Calculated properties

## Ta2GeSi3 (#5)
DFT-r2SCAN results
mean bond length between the Ta site and its 10 nearest neighbours: 2.746 Å